DFT results

* an extra Br atom in amorphous Ti37Al27C36, in one cell, at the highest saddle of the easiest endless path, with nearby atoms Ti 2.43, Al 2.45, Al 2.52, Ti 2.77 Å away: r2SCAN (remark: a learned potential made the glass; no mode is imaginary here, as the unstable one also moves the host) lowest of the three local vibrational mode (LVM) frequencies of Br in the frozen host 122 cm⁻¹, rigid-host ν_vib(Br) for the middle of the three modes 143 cm⁻¹, bromine vibrational wavenumber in the fixed host (highest of three modes) 231 cm⁻¹